Simulation summary

surface reaction AlH2F_ads → AlHF_ads + H_ads on CoAl(110), Al/Co termination; RPBE//rev-vdW-DF2; forward barrier Ea,fwd, referenced to the adsorbed reactant: 0.01 eV; ETS − E(gas-phase reactant): -2.93 eV